Relaxed structures from a DFT study of an O vacancy near the interface of amorphous Al2O3 on ZnO(11-20)

They can include metastable forms and reference structures, such as a clean host or a free molecule. Learned potentials proposed many of the starting structures, and made any amorphous part.

A periodic cell (Al100O277Zn128, charge +1, net moment 1 μB), relaxed in HSE06:
505
Lattice="11.2082 10.4233 0 -11.2082 10.4233 0 0 0 24.4161" pbc="T T T"
Zn -3.666 13.134 0.239
Zn 7.549 13.123 0.247
O -7.249 7.166 0.498
O 3.951 7.175 0.501
O -1.579 1.76 0.573
Zn 3.841 5.169 0.617
O -3.646 10.042 0.583
O 7.557 10.055 0.59
Zn -1.652 10.203 0.571
Zn 9.547 10.22 0.581
O -1.524 12.159 0.574
Zn 3.847 15.585 0.593
O -3.642 4.592 0.726
O -3.645 15.032 0.714
O 1.871 15.063 0.736
Zn 1.86 2.627 0.778
O 1.871 4.642 0.76
O -1.732 7.291 0.806
Zn -3.574 7.926 0.804
Zn 2.006 7.937 0.782
Zn 7.635 7.939 0.813
O -9.197 9.822 0.806
O 2.007 9.832 0.818
O -7.425 12.506 0.836
O 3.784 12.52 0.816
Zn 1.861 13.053 0.77
O -1.732 17.719 0.826
Zn 2.008 18.347 0.761
Zn -1.888 5.25 0.881
Zn -7.451 10.497 0.918
Zn 3.752 10.512 0.909
Zn -1.891 15.685 0.917
Zn -0.871 2.537 2.241
Zn -6.375 7.812 2.25
O -4.49 12.51 2.198
O 6.704 12.508 2.203
Zn -0.863 12.955 2.249
O 4.729 4.658 2.294
Zn -4.567 5.203 2.256
O -4.521 7.207 2.346
O 6.682 7.211 2.347
Zn 4.828 7.82 2.257
O -6.333 9.803 2.335
O -0.827 9.779 2.332
O 4.862 9.808 2.333
O 10.383 9.789 2.332
Zn -10.173 10.415 2.34
Zn -4.479 10.557 2.289
Zn 6.717 10.559 2.296
O 4.726 15.082 2.279
Zn -4.567 15.631 2.257
O 1.029 1.983 2.379
O -0.807 4.539 2.351
O 1.121 7.191 2.426
Zn -0.736 7.822 2.409
Zn 1.03 10.419 2.351
O 1.04 12.41 2.377
Zn -6.33 13.112 2.387
Zn 4.867 13.113 2.381
O -0.803 14.957 2.362
O 1.125 17.615 2.417
Zn -0.729 18.255 2.419
Zn 1.028 5.237 2.471
Zn 1.035 15.66 2.453
O -1.743 1.974 3.914
O -3.627 4.604 3.929
O -7.298 7.216 3.902
O 3.903 7.218 3.907
O -3.599 9.801 3.897
O 7.604 9.799 3.898
Zn 9.471 10.417 3.948
O -7.308 12.402 3.945
O -1.734 12.395 3.925
O 3.891 12.403 3.939
Zn -3.596 13.053 3.855
Zn 7.602 13.053 3.851
O -3.627 15.027 3.928
Zn 3.866 15.66 3.945
Zn 2.021 2.581 3.967
O 2.018 4.564 4.008
Zn -1.754 5.179 3.976
Zn 3.869 5.239 3.957
O -1.72 7.163 3.99
Zn -3.589 7.815 3.96
Zn 2.037 7.847 4.023
Zn 7.616 7.813 3.963
O -9.183 9.815 3.976
O 2.015 9.818 3.99
Zn -7.306 10.413 3.952
Zn -1.731 10.415 3.951
Zn 3.892 10.416 3.953
Zn 2.013 13.008 3.979
O 2.013 14.991 4.001
Zn -1.751 15.602 3.986
O -1.723 17.586 3.987
Zn 2.042 18.267 4.013
Zn -0.791 2.573 5.525
Zn -4.531 5.201 5.546
Zn -6.375 7.804 5.548
Zn -4.501 10.41 5.536
Zn 6.695 10.407 5.535
O -4.5 12.393 5.516
O 6.692 12.389 5.504
Zn -0.791 12.998 5.546
O 1.081 1.958 5.583
O -0.786 4.554 5.583
O 4.806 4.579 5.569
Zn 1.079 5.189 5.62
O -4.51 7.181 5.592
O 1.094 7.169 5.628
O 6.689 7.179 5.591
Zn -0.781 7.791 5.596
Zn 4.825 7.803 5.557
O -6.37 9.781 5.561
O -0.794 9.772 5.58
O 4.824 9.78 5.564
O 10.416 9.77 5.57
Zn -10.133 10.4 5.583
Zn 1.074 10.408 5.601
O 1.082 12.387 5.603
Zn -6.367 13.019 5.559
Zn 4.826 13.018 5.556
O -0.791 14.979 5.592
O 4.804 15.003 5.558
Zn -4.527 15.623 5.552
Zn 1.074 15.61 5.618
O 1.095 17.592 5.615
Zn -0.781 18.21 5.593
O -3.579 4.541 7.15
Zn -3.56 12.986 7.138
Zn 7.631 12.981 7.12
O -1.709 1.927 7.159
Zn 2.038 2.569 7.178
O 2.024 4.548 7.232
Zn -1.71 5.159 7.207
Zn 3.891 5.182 7.201
O -1.702 7.14 7.226
O -7.301 7.163 7.181
O 3.897 7.161 7.19
Zn -3.569 7.784 7.206
Zn 2.028 7.786 7.244
Zn 7.63 7.775 7.209
O -9.179 9.759 7.191
O -3.571 9.759 7.157
O 2.015 9.763 7.213
O 7.628 9.752 7.152
Zn -7.311 10.392 7.167
Zn -1.703 10.378 7.222
Zn 3.885 10.393 7.174
Zn 9.495 10.366 7.208
O -7.299 12.376 7.178
O -1.693 12.358 7.192
O 3.892 12.375 7.17
Zn 2.022 12.997 7.219
O -3.587 14.966 7.16
O 2.014 14.978 7.233
Zn -1.715 15.581 7.224
Zn 3.879 15.605 7.186
O -1.71 17.564 7.213
Zn 2.034 18.201 7.23
Zn -4.524 5.166 8.74
O 1.112 1.929 8.81
Zn -0.766 2.518 8.761
O -0.765 4.501 8.834
O 4.814 4.547 8.836
Zn -6.36 7.78 8.793
Zn -0.754 7.764 8.824
Zn 4.837 7.771 8.808
O 4.828 9.745 8.78
O 10.434 9.728 8.838
O -6.363 9.757 8.775
Zn 6.704 10.347 8.782
Zn -10.123 10.364 8.8
Zn -4.486 10.366 8.788
Zn 1.087 10.386 8.833
O -4.467 12.349 8.786
O 6.709 12.334 8.751
Zn -6.327 12.99 8.771
Zn -0.755 12.954 8.812
Zn 4.848 12.988 8.769
O -0.785 14.935 8.845
O 4.818 14.972 8.814
Zn -4.516 15.579 8.769
Zn -0.757 18.169 8.813
Zn 1.1 5.146 8.852
O -4.489 7.142 8.857
O 1.113 7.124 8.89
O 6.705 7.134 8.854
O -0.775 9.735 8.855
O 1.126 12.367 8.868
Zn 1.081 15.565 8.865
O 1.117 17.555 8.869
O -3.568 4.495 10.32
Zn 7.658 12.929 10.337
O -1.689 1.83 10.38
Zn 2.107 2.542 10.364
Zn -1.703 5.101 10.438
O -7.263 7.136 10.428
O -1.666 7.079 10.448
O 3.932 7.12 10.446
O -9.177 9.73 10.391
O -3.538 9.701 10.372
O 2.019 9.715 10.416
O 7.664 9.665 10.355
Zn -7.316 10.383 10.369
Zn 3.877 10.378 10.379
O -7.239 12.376 10.401
O 3.954 12.364 10.394
Zn -3.498 12.949 10.377
O -3.583 14.929 10.357
Zn 3.865 15.577 10.425
O -1.666 17.501 10.426
O 2.019 4.528 10.499
Zn 3.909 5.144 10.474
Zn -3.533 7.743 10.459
Zn 7.672 7.698 10.462
Zn 2.076 7.762 10.471
Zn 9.532 10.244 10.522
Zn -1.659 10.281 10.547
O -1.639 12.274 10.453
Zn 2.086 12.977 10.489
O 2.002 14.971 10.498
Zn -1.698 15.504 10.504
Zn 2.074 18.179 10.457
Zn -0.687 2.377 11.925
Zn -4.524 5.105 11.93
O 4.892 9.726 11.938
O -6.315 9.75 11.942
O 1.2 1.821 12.021
O 6.743 12.212 11.998
Zn -0.583 12.81 12.024
Zn -4.445 15.511 12.042
O -0.728 4.367 12.125
Zn -0.761 7.632 12.096
Zn 4.853 7.738 12.085
Zn -6.351 7.758 12.067
Zn -10.049 10.218 12.107
Zn -4.425 10.244 12.071
Zn 6.78 10.184 12.051
O -4.435 12.276 12.051
Zn 4.835 12.922 12.067
Zn -6.323 12.953 12.068
O -0.709 14.783 12.09
O 4.824 14.947 12.088
Zn -0.763 18.037 12.085
O 4.84 4.539 12.164
Zn 1.14 5.099 12.171
O -4.484 7.072 12.239
O -0.705 9.605 12.2
Zn 1.182 10.258 12.158
O 1.294 12.223 12.154
Zn 1.132 15.527 12.237
O 1.206 17.607 12.239
O -0.72 20.037 12.197
O 1.188 7.117 12.288
O 6.714 7.078 12.255
O -3.388 4.073 13.086
O -3.216 14.56 13.149
O -1.999 6.48 13.249
O -3.156 9.269 13.175
O 8.06 9.276 13.202
O 2.641 9.408 13.213
O -8.587 9.451 13.217
O -2.002 16.939 13.207
O -7.558 12.055 13.321
O 3.742 6.799 13.438
O -1.917 11.954 13.422
O 3.714 12.026 13.386
O 9.299 12.011 13.398
Al 7.679 12.798 13.385
Al -3.454 12.876 13.432
O 2.436 14.602 13.406
O 3.736 17.23 13.406
Al 2.089 2.409 13.473
O 2.404 4.207 13.464
Al -1.834 4.759 13.508
Al 4.13 10.32 13.525
Al -7.095 10.354 13.519
Al -3.372 7.578 13.585
Al 7.849 7.571 13.586
Al 2.278 7.765 13.609
Al 3.961 15.468 13.625
Al 2.276 18.21 13.581
Al 3.972 5.053 13.724
Al -1.564 15.256 13.659
Al 2.167 12.822 13.781
Al 9.595 9.936 13.909
Al -1.633 9.969 13.885
O 0.203 15.987 14.347
O 0.687 2.852 14.44
O 0.55 13.307 14.358
O -5.709 10.036 14.468
O 5.512 9.968 14.477
O -0.1 0.291 14.587
O -0.125 10.7 14.605
Al -0.782 1.976 14.8
O -1.281 8.358 14.772
O -4.385 12.413 14.836
Al -0.83 12.384 14.849
O 6.769 12.396 14.811
O 4.901 14.631 14.846
O -1.248 18.778 14.825
O -6.284 14.571 14.892
O -1.627 3.795 14.956
Al -0.078 7.096 15.108
O 1.354 8.14 15.112
O -1.703 14.137 15.087
O 1.369 18.568 15.097
Al -0.046 17.508 15.161
O -3.703 7.349 15.326
O 7.548 7.354 15.344
Al 1.268 14.777 15.287
Al 1.48 4.217 15.404
Al -4.429 10.689 15.399
Al 6.784 10.668 15.387
O -2.665 10.348 15.527
O 8.566 10.405 15.512
O 2.852 5.522 15.656
Al -10.198 9.896 15.712
Al 0.974 9.884 15.71
O 2.414 10.811 15.698
O 2.752 15.977 15.678
O -8.758 10.809 15.8
O 2.495 13.414 15.769
Al 6.13 13.636 15.929
Al -4.993 13.627 15.974
O 2.517 3.036 16.183
O -4.343 4.854 16.219
Al -2.246 7.882 16.231
O -6.228 7.71 16.334
Al 3.766 14.569 16.257
O -4.345 15.291 16.278
Al -2.203 18.274 16.278
Al 3.884 4.115 16.368
Al -4.901 6.526 16.426
Al 6.368 6.551 16.442
O 5.005 7.683 16.352
O -1.093 1.921 16.546
O -0.932 6.71 16.587
O -1.088 12.248 16.604
O -0.899 17.109 16.64
Al -1.248 3.684 16.678
O 0.306 4.546 16.674
Al -1.247 14.004 16.792
Al 3.16 11.925 16.851
O 4.635 13.095 16.908
O 0.349 14.805 16.86
Al 3.489 6.731 16.997
Al -8.016 11.925 16.967
O -6.447 13.06 16.98
Al 3.445 17.165 16.971
O -4.864 10.506 17.085
O 6.349 10.479 17.072
Al -1.768 10.622 17.096
Al 9.477 10.691 17.064
O -0.127 9.747 17.2
O -0.12 20.216 17.195
O 7.242 13.165 17.325
O -3.857 13.19 17.364
O 4.542 5.352 17.545
O 4.543 15.786 17.457
Al -6.183 9.118 17.641
Al 5.039 9.118 17.634
O 1.767 6.801 17.692
O -2.508 8.793 17.685
O 8.732 8.808 17.701
O 1.728 17.226 17.706
O 3.934 10.472 17.821
Al -3.809 4.562 17.89
Al 0.187 5.955 17.921
O -7.248 10.487 17.916
Al -3.762 15.015 17.939
O -4.025 6.563 17.999
Al 0.178 16.331 17.977
O -3.984 17.009 18.022
O -2.039 4.428 18.078
Al -4.178 11.707 18.235
Al 7.032 11.684 18.216
O -1.991 14.89 18.158
O -7.351 7.891 18.397
O 3.885 7.889 18.419
O 2.162 12.016 18.434
O -2.53 11.164 18.631
O 8.698 11.198 18.592
O -9.011 12.027 18.568
Al -0.129 19.475 18.841
Al -3.623 8.067 18.862
Al 7.61 8.097 18.88
Al -0.092 9.049 18.85
O 2.784 14.571 18.862
O 2.816 4.16 19.011
Al 4.499 14.923 19.031
Al 4.541 4.495 19.113
O -0.489 7.32 19.092
Al 2.358 7.631 19.139
O -5.065 9.08 19.144
O 6.155 9.097 19.142
Al 1.34 13.468 19.111
O -0.509 17.742 19.12
Al 2.332 18.075 19.126
Al 1.352 3.062 19.199
O 0.35 4.715 19.233
Al -8.367 10.536 19.249
Al 2.847 10.55 19.177
O 6.249 14.583 19.214
O -9.593 9.243 19.29
O 1.646 9.232 19.284
O -4.913 14.593 19.257
O -0.314 2.373 19.399
O -0.329 12.82 19.351
O 0.412 15.179 19.403
Al -1.239 3.941 19.666
Al -1.214 14.385 19.745
O -4.9 11.901 19.929
O 6.304 11.892 19.904
Al -1.507 11.696 20.08
Al 9.693 11.693 20.091
O -0.8 9.96 20.184
O 10.373 9.953 20.189
O -2.561 2.79 20.27
O -2.535 13.214 20.31
Al -5.464 10.249 20.439
Al 5.742 10.256 20.437
O 2.178 6.615 20.485
O -3.033 7.719 20.475
O 8.17 7.738 20.501
Al -4.204 13.555 20.537
Al 6.975 13.556 20.492
O 2.181 17.077 20.479
Al -1.382 6.959 20.612
O 3.937 10.307 20.631
Al -1.391 17.398 20.642
O -7.263 10.281 20.679
Al 2.318 15.243 20.66
Al 2.439 4.806 20.775
O 4.188 15.172 20.77
O 4.269 4.726 20.858
O -1.695 5.227 20.85
O 1.776 13.473 20.877
O -1.701 15.669 20.904
O 1.725 3.115 20.974
O -0.155 7.624 21.745
O -4.319 4.379 21.772
O -4.542 9.644 21.822
O 6.654 9.655 21.826
O -4.28 14.8 21.824
O -0.163 18.084 21.762
Al -0.313 9.945 21.944
Al -0.325 20.348 21.948
O -1.071 1.171 21.968
O -9.811 10.576 22.009
O 1.404 10.584 22.012
O -1.049 11.608 21.958
O -5.733 6.837 22.126
Al 1.628 7.122 22.136
Al -4.089 7.775 22.092
Al 7.122 7.791 22.112
Al 5.297 15.502 22.081
Al 1.615 17.535 22.13
Al 1.648 1.948 22.232
Al 5.358 5.078 22.17
O 5.49 6.836 22.158
Al 1.668 12.387 22.197
Al -8.052 10.105 22.342
Al 3.164 10.119 22.313
Al -2.531 4.94 22.438
O 1.927 5.325 22.436
O 1.831 15.715 22.355
O -8.257 8.271 22.53
O 2.965 8.284 22.502
Al -2.516 15.372 22.499
O -2.71 6.772 22.747
O -7.895 11.992 22.716
O 3.326 11.996 22.694
O -2.71 17.219 22.777
O -2.392 3.327 23.085
O -2.383 13.736 23.114
Al -1.084 2.268 23.364
Al -6.609 7.916 23.39
Al 4.596 7.93 23.397
O -1.04 9.227 23.408
Al -1.063 12.687 23.366
O -1.037 19.658 23.437
O 0.681 2.683 23.537
Al -0.978 7.372 23.522
O 0.698 13.151 23.497
O -6.534 14.579 23.536
O 4.644 14.592 23.478
Al -0.977 17.804 23.546
O -0.861 5.34 23.567
O -6.671 9.802 23.569
O 4.53 9.815 23.561
Al -4.829 10.151 23.588
Al 6.373 10.166 23.595
O -5.068 11.986 23.622
O 6.14 11.998 23.621
O -0.886 15.761 23.589
Al -6.638 12.803 23.672
Al 4.572 12.818 23.651
Al 0.881 5.178 23.801
O -4.797 8.237 23.779
O 6.405 8.259 23.794
Al 0.862 15.559 23.771
O 0.886 7.046 23.905
O 0.885 17.438 23.901
